Computed values

formula  space group  system  theory  remark  result
zircon-type HfSiO4  -  Hf-site Sc (Sc_Hf), chemical potentials referenced to the elemental phases  rev-vdW-DF2 with HSE06 band edges  not checked against measurements  formation energy with Fermi level in mid gap 0.55 eV; most stable charge with Fermi level in mid gap -1 e
one Ti atom on free-standing monolayer 1H-MoTe2 with O in place of one Te of the upper face  -  -  rev-vdW-DF2 on r2SCAN+rVV10 geometries  the same calculation in r2SCAN+rVV10 missed its lab check; at its deepest site the atom has taken the place of one Mo, which it pushed off  binding energy (at its deepest site, against the free atom, positive if bound) 5.50 eV; energy relative to an adatom on the pristine sheet (at its deepest site) -3.54 eV
α-quartz SiO2  -  H–vacancy complex (H_i–V_O), spin state with total moment 1 μB for defect charge 0 and 0 μB for defect charge -1, metastable form of the defect at charge 0  HISS  one charge is never the lowest (negative U); other motions may carry the capture; the carrier moves to other atoms on the way, and a lower barrier may exist; one vibration describes it poorly; such barriers missed their lab check, and real ones can be far lower  Marcus capture barrier (hole capture at charge -1) 1.06 eV
diamond cubic Si  Fd-3m, no. 227  substitutional Rh atom (Rh_Si), neutral charge state, 1 unpaired electron, defect concentration 1 × 10²⁰ cm⁻³  PBEsol (partly with r2SCAN force constants) + T-matrix and Boltzmann transport  the same calculation in r2SCAN missed its lab check; leaves out scattering by the defect's spin or reorientation; rough, as its electronic state depends on the k-points  reduction of the lattice thermal conductivity at 300 K 66 %; added thermal resistivity at 300 K 15 m K/kW
V_Si with 4 H atoms added, near the interface of Si3N4 on Si(001)  -  Si side of interface 1, d = 1.2 Å  HSE  one site in one model; shallow levels aren't counted  stable charge across the gap of Si 0.00 e
regular near-interfacial C-C bond in SiO2-on-4H-SiC model 4 (polar basal planes)  -  1.1 Å into the 4H-SiC from interface 1, the Si face, (0001), of 4H-SiC against SiO2, total charge 0, reaction: C-C + H2S → C-SH + H-C  RPBE  one path at one site in one model; an end point may not be fully relaxed; more than one step, with one saddle converged; the path dips below its end; not checked against measurements  reverse barrier 1.38 eV
unsaturated bond on a Ga atom bonded to three As atoms, close to the interface of HfO2 on GaAs(110)  -  1.0 Å into the GaAs from interface 1, the upper (110) face of GaAs against HfO2, total charge 0, reaction: Ga• + H2O → Ga-OH + H  r2SCAN+rVV10 + transition-state theory with a kT/h prefactor  one path at one site in one model; the released atom ends up bonded, not free; may include a change elsewhere in the stack; not checked against measurements  log10 of the zero-point-corrected reverse rate per second (at 125 °C) -1.0; log10 of the zero-point-corrected reverse rate per second (at 400 °C) 4.9
reaction of the NH2O⁻ ion with GeH2(SiH3)-H (a cluster model of SiGe) in water that breaks the Ge-H bond  -  associative pathway, 3 additional explicit waters, etchant concentration 1 mol/L  r2SCAN-D4/SMD//B3LYP-D4  this method missed its lab check; in ωB97M-V/SMD it lies below a neighboring minimum, so is no barrier from that side  Gibbs energy of the first transition state relative to the separated reactants (Ge-O forms, 25 °C) 80.4 kJ/mol
CH2OH on Ru(0001) in the presence of preadsorbed acac (2.5 ligands/nm²)  -  1.59 nm² cell, acac: acetylacetonate  rev-vdW-DF2  -  shortest bond from adsorbate C to surface Ru 2.15 Å; shortest bond from adsorbate O to surface Ru 2.22 Å; longest C-H bond length within the adsorbate 1.14 Å; C-O bond length within the adsorbate 1.45 Å; O-H bond length within the adsorbate 1.04 Å
vitreous GeSe  -  reaction Ge-Ge + NH3 → Ge-NH2 + H-Ge of one molecule with one Ge-Ge bond, at one representative 2.64 Å bond, attacked Ge coordinated to 2 Se and 1 Ge, leaving Ge coordinated to 2 Se and 2 Ge at 109°, 111° and 131° to that bond  PBE0-D3(BJ) on r2SCAN+rVV10 geometries  barely checked against measurements; a learned potential made the glass; other bonds change too; probably about 0.2 eV too low, to judge by coupled cluster on molecules  activation barrier (from the molecule's lowest state beside the bond) 2.05 eV
cubic In2O3  -  In-site Be (Be_In), net charge 0, electron spin 1/2, host In site with 6 bonds to O averaging 2.19 Å, symmetry close to C1  PBEsol on HSE06 geometries  a lower, rearranged state exists  net spin on all the Be atoms 0.00 electrons; net spin on all the In atoms -0.02 electrons; net spin on all the O atoms 1.02 electrons
clean Si(001)-2×1 at an in-plane strain of −1.5%  -  neutral Al atom on Si's site, 2.29 nm² supercell  r2SCAN+rVV10  this method missed its lab check; includes a rearrangement of the surface; may include the trapping of the dopant's carrier  segregation energy from the ninth atomic layer to the second atomic layer (negative if favourable) -0.74 eV; segregation energy from the ninth atomic layer to the third atomic layer (under a dimer row) (negative if favourable) -0.86 eV; segregation energy from the ninth atomic layer to the fourth atomic layer (under a dimer row) (negative if favourable) -0.33 eV
zinc-blende SiGe  -  Si-site Cr (Cr_Si), an ordered alloy, charge -1, spin 3/2, about C3v symmetry, nucleus: Ge with 3 Si at 2.36 to 2.37 Å and 1 Cr at 2.45 Å, 2.45 Å from the atom with the most spin  HSE  may be spin-contaminated; the isotropic part lacks core polarization  principal ⁷³Ge hyperfine value (smallest in size) 14.0 MHz; principal ⁷³Ge hyperfine value (middle in size) 14.0 MHz; principal ⁷³Ge hyperfine value (largest in size) 14.9 MHz
ferroelectric LiTaO3  R3c  Ce on Ta's site  G₀W₀@r2SCAN + r2SCAN relaxation energies  less sure for a partly filled d or f shell; the host's gap is unsure; not converged with the cell's size; not checked against measurements  transition level above valence band (+3/+1) 0.93 eV; transition level above valence band (-1/-2) 4.43 eV
SiCl3OCH3(ads) → SiCl2OCH3(ads) + Cl(ads) on clean Si-terminated ZrSi2(021), axes c < a < b  -  -  r2SCAN+rVV10//rev-vdW-DF2  the same calculation in rev-vdW-DF2 missed its lab check; an adsorbed state has a lower form, perhaps behind a barrier; the saddle is mainly another motion than the bond's breaking  activation barrier from the adsorbed reactant 0.25 eV
Al,Nb:HfO2, orthorhombic Pbcn, 6.25% Al + 6.25% Nb on cation sites  -  epitaxially strained to the (001) plane of the polar phase at 0% biaxial strain, in its own lowest-energy orientation, single Hf28Al2Nb2O64 SQS  r2SCAN+rVV10  not checked against measurements  shortest edge of the pseudocubic cell 4.979 Å; middle edge of the pseudocubic cell 5.235 Å; longest edge of the pseudocubic cell 5.569 Å